Computed values

According to RPBE, a single Co adatom on Co(0001) with a quarter monolayer of C (remark: the added element's arrangement is assumed) has a d(ad–C), shortest, most stable site of 1.79 Å, a height h at the preferred adsorption site, above the top atom of the clean surface of 1.00 Å, a QTAIM (Bader) charge at the minimum-energy site of 0.52 e and an absolute value of the Hirshfeld-projected spin moment on the adatom, most stable site of 0.77 Bohr magnetons.